r2SCAN+rVV10, harmonic gives KCuTe (P63/mmc) (element: Cu) an RMS displacement of Cu along one axis at 298 K (r2SCAN) of 0.121 Å.